{"compound": "RuTb4Te", "space_group": "Pnma, No. 62", "system": "(103) surface plane", "method": "r2SCAN meta-GGA", "surface energy γ [J m⁻²]": 0.83}
{"compound": "barite-type rubidium perchlorate", "method": "r²SCAN+rVV10", "D_calc [g cm⁻³]": 3.20, "E_hull (compound itself excluded from the hull) [meV/atom]": 15, "cohesive energy of the solid [eV/atom]": 3.01, "experiment": "density 3.01 g/cm³"}
{"compound": "Al2GaInO6", "space_group": "C2/c, No. 15", "method": "r2SCAN meta-GGA", "lattice thermal conductivity along the a axis at 300 K from the Boltzmann transport equation with r2SCAN [W/(m K)]": 5.83, "b-axis κl at T = 300 K obtained by solving the BTE with the r²SCAN functional [W/(m K)]": 5.40, "κL,c(300 K) from DFT (r2SCAN) + phonon BTE [W/(m K)]": 7.48, "thermal-conductivity-weighted median phonon mean free path at 300 K from r2SCAN BTE calculations [nm]": 48.4, "average LTC at 300 K excluding isotope scattering, from r2SCAN Boltzmann transport calculations [W/(m K)]": 6.32, "relative weight of four-phonon processes in the scattering of heat-conducting phonons at 300 K (r2SCAN Boltzmann transport) [%]": 5.4}
{"compound": "IrAsS", "space_group": "Pca21", "method": "r2SCAN meta-GGA", "shear modulus [GPa]": 123, "elastic modulus (E) [GPa]": 300}
{"compound": "Y2GeI2", "space_group": "R-3m, No. 166", "method": "HSE06+D3", "calculated minimum vertical gap between the valence and conduction bands [eV]": 0.94, "calculated Eg (with SOC) [eV]": 0.34, "D_calc [g cm⁻³]": 5.44, "E_hull (compound itself excluded from the hull) [meV/atom]": -49}
{"compound": "chalcopyrite zinc germanium diarsenide", "space_group": "I-42d, No. 122", "method": "AMSET without the carriers' screening of phonons (r²SCAN's bands fitted to HSE06's, with spin-orbit coupling)", "electron mobility at n = 10¹⁹ cm⁻³ and 300 K (AMSET) [cm²/Vs]": 1450}
{"compound": "BiTlO3", "space_group": "R3c, No. 161", "method": "r2SCAN meta-GGA", "E_f [eV/atom]": -1.00}
{"compound": "Ti6CO2", "space_group": "P-31m", "method": "r2SCAN meta-GGA", "shear modulus [GPa]": 80, "elastic modulus (E) [GPa]": 212}